{"compound": "diamond cubic elemental silicon", "system": "(S_Si–B_Si) defect complex, charge 0, C3v symmetry, local vibrational mode: the only one, 2-fold degenerate", "method": "r2SCAN", "Δω_harm (¹¹B→¹⁰B at defect B) [cm-1]": 27.3}
{"compound": "4H-carborundum", "space_group": "P63mc", "system": "point defect C_i, 4H polytype, charge 0, Cs symmetry, local vibrational mode: the 4th highest of 4, in a phonon gap", "method": "r2SCAN", "remark": "its lab check passed, but had no case like this; the ground state's spin is unsure", "¹²C→¹³C isotope shift of the harmonic frequency for the defect's C atom [cm-1]": -4.3}
{"compound": "monoclinic hafnium dioxide", "space_group": "P21/c", "system": "point defect N_i, charge -1, at a 3-fold site of O, C1 symmetry, local vibrational mode: the only one, mainly a stretch of O-N", "method": "r2SCAN", "remark": "its lab check passed, but had no case like this; the structure may be metastable in r2SCAN", "harmonic ¹⁴N → ¹⁵N isotope shift for the defect N atom [cm-1]": -15.3, "¹⁶O → ¹⁸O isotope shift of the harmonic frequency for an O atom 1.50 Å from the defect N atom [cm-1]": -22.7}
{"compound": "wurtzite gallium mononitride", "space_group": "P63mc", "system": "point defect Li_Ga, charge 0, Cs but nearly C3v symmetry, local vibrational mode: the 3rd highest of 5, mostly of atoms other than the defect's Li, in a phonon gap", "method": "r2SCAN", "remark": "its lab check passed, but had no case like this", "harmonic frequency shift on replacing the defect's ⁷Li with ⁶Li [cm-1]": 2.2, "harmonic ¹⁴N → ¹⁵N isotope shift for an N atom 2.16 Å from the defect Li atom [cm-1]": -8.9}
{"compound": "monoclinic ZrO2", "space_group": "P21/c", "system": "C on O's site next to interstitial H, charge +3, at a 3-fold site of O, C1 symmetry, local vibrational mode: the 5th highest of 5, mainly a stretch of O-C", "method": "r2SCAN", "remark": "its lab check passed, but had no case like this", "Δω_harm (H→D at the defect) [cm-1]": -32.4, "H/D wavenumber ratio in the harmonic approximation on deuteration of the defect": 1.039, "¹²C→¹³C isotope shift of the harmonic frequency for the defect's C atom [cm-1]": -19.8, "¹⁶O → ¹⁸O isotope shift of the harmonic frequency for an O atom 1.46 Å from the defect C atom [cm-1]": -13.9}
{"compound": "β-trisilicon tetranitride", "system": "(Mg_Si–C_Si) defect complex, charge -2, C1 symmetry, local vibrational mode: the highest of 3 found about its light atoms, mainly a stretch of N-C", "method": "r2SCAN", "remark": "further local modes may be missing", "¹²C→¹³C isotope shift of the harmonic frequency for the defect's C atom [cm-1]": -32.0, "harmonic ¹⁴N → ¹⁵N isotope shift for an N atom 1.32 Å from the defect C atom [cm-1]": -16.6}
{"compound": "α-quartz SiO2", "space_group": "P3221", "system": "B on Si's site next to a vacancy of O, charge 0, C1 symmetry, local vibrational mode: the 4th highest of 4, in a phonon gap", "method": "r2SCAN", "remark": "its lab check passed, but had no case like this; may lie within the host's longitudinal optical band", "Δω_harm (¹¹B→¹⁰B at defect B) [cm-1]": 6.7}
{"compound": "sapphire (aluminium oxide)", "system": "(H_i–C_Al) defect complex, charge +2, C1 symmetry, local vibrational mode: the 4th highest of 6, a bend or wag of H across its bond to O", "method": "r2SCAN", "remark": "may depend on the cell's size and k-points", "Δω_harm (H→D at the defect) [cm-1]": -348.8, "H/D wavenumber ratio in the harmonic approximation on deuteration of the defect": 1.361, "¹⁶O → ¹⁸O isotope shift of the harmonic frequency for an O atom 1.01 Å from the defect H atom [cm-1]": -2.4}